At the PBEsol level, germanium incorporated on the phosphorus sublattice (Ge_P) (6-fold site) in RbKAuP (Amm2, No. 38) (1 in 8) shows a net spin moment of the cell of 1 μB and a largest spin moment on one atom of 0.198 μB.

At the PBEsol level, the (010) facet of ordered CdS0.2Te0.8 (Cm, No. 8) (6.8 Å film) shows a surface energy of 0.30 J/m².

According to MACE-MPA-0 (machine-learned potential), NiSi2 (Fm-3m, No. 225) has a bulk modulus of 164 GPa.

According to optB88-vdW, Sn4PbSe5S (C2/m) (remark: doubtful: it includes the strain energy of another functional's geometry) has an energy of mixing from Sn5Se5S and Pb5Se5S in the C2/m structure of -11.04 meV/atom.

At the HSE06+BSE level, ilmenite CdTiO3 (R-3, No. 148) shows a binding energy of the lowest direct exciton of 0.425 eV, an energy of the lowest bright exciton of 4.276 eV, a reflectance at 589 nm of 17.06 % and a refractive index at 589 nm of 2.408.

At the r2SCAN level, the (100) surface of La3AlO (Cmcm) (7.6 Å film) shows a density of states within about 0.2 eV of the Fermi level of 1.056 states/eV per atom.

According to PBEsol, Bi3As5Te6 (Pm, No. 6) has an energy of mixing from Bi4Te3 and As4Te3 in the R-3m structure of 17.73 meV/atom.

According to SevenNet-l3i5 (machine-learned potential), NbWMo2Si2Ge6 (Imm2, No. 44) has a shear modulus (Hill average) of 81.17 GPa, a Young's modulus (Hill average) of 209.3 GPa, a highest zone-centre vibration of the computed cell of 340.6 cm⁻¹, a Poisson's ratio (Hill average) of 0.289, a longitudinal speed of sound in a polycrystal of 5.586 km/s and a transverse speed of sound in a polycrystal of 3.040 km/s.

According to HSE12s+SOC, the (110) surface of Sc2IrAg (Fm-3m) (9.3 Å film) (remark: doubtful: it includes the strain energy of another functional's geometry) has a surface energy of 1.40 J/m².

According to r2SCAN, the (100) facet of Ir2Zn2B (P4/mbm, No. 127) (5.7 Å film) has a work function of 4.48 eV.

At the PBEsol level, tin incorporated on the aluminum sublattice (Sn_Al) in CdAlAsSe (R3m, No. 160) (1 in 7) shows a substitution energy of 1.55 eV.

According to PBEsol, a neutral vacant phosphorus site (Va_P) in skutterudite RhP3 (32-atom cell, Rh-rich) has a defect formation energy of 2.71 eV.

At the r2SCAN level, CuIn2Te4 (P-42m, No. 111) shows a lattice constant a of 6.074 Å, a lattice constant c of 6.302 Å, a density of 5.740 g/cm³, a mean distance to the nearest neighbour of 2.651 Å and a mean distance from In to its 4 nearest neighbours of 2.804 Å.

At the HSE06 level, arsenic incorporated on the selenium sublattice (As_Se) (site 3 of 3) in Cd5ZnS3Se3 (R3, No. 146) (1 in 12) shows a computed widest gap near the Fermi level of 0.891 eV, a net spin moment of the cell of 1 μB and a largest spin moment on one atom of 0.250 μB.

At the PBEsol level, the (110) facet of CoCuInBi (Pmc21, No. 26) (12.9 Å film) shows a surface energy of 0.89 J/m².

At the r2SCAN+rVV10+SOC level, the (010) surface of AgGaO2 (Pna21) (3.5 Å film) (remark: doubtful: it includes the strain energy of another functional's geometry) shows a surface energy of 1.20 J/m².